- trigonal Cd2CuPt3 (P-3m1, No. 164), on the lattice of Pt3Ag2Cu: MACE-MPA-0 (machine-learned potential) (remark: without LO-TO splitting) top zone-centre optical mode 229 cm^-1
- RhPtIrAl3 (P4mm): PBEsol E_form -0.99 eV/atom
- orthorhombic Al4CoCuTa4 (Amm2, No. 38): r²SCAN a-axis length 4.020 Å, b lattice parameter 4.020 Å, length of lattice vector c 18.91 Å, theoretical density 10.37 g cm⁻³, average nearest-neighbor distance 2.668 Å
- tetragonal BaCoP2Rh (I-4m2, No. 119), on the lattice of BaRhCoAs2: PET-OMat-S (machine-learned potential) wavenumber of the lowest-lying optical phonon at the Brillouin zone centre (negative if imaginary) 56.97 cm^-1
- Ti2CN (Pmmn): PBEsol λ 0.384, conduction-electron mean free path at 300 K 8.163 nm
- tetragonal GaRh4Sc2Zn (P4/mmm, No. 123): PBEsol single-crystal elastic constant C33 271.5 GPa, single-crystal elastic constant C44 85.84 GPa, Voigt-Reuss-Hill Poisson ratio ν_VRH 0.308, longitudinal sound velocity vl (polycrystalline) 5.583 km/s, vt (polycrystal) 2.939 km/s, Debye temperature from elastic wave velocities 400.9 K
- α′-Ag3In, +1% uniaxial strain along [111]: BEEF-vdW (remark: doubtful: the k-mesh, or the interpolation on it, may be too coarse; without LO-TO splitting) top zone-centre optical mode 134 cm^-1
- rhombohedral AgBC4NP3 (R3m, No. 160): HSE06 calculated VBM–CBM gap 4.20 eV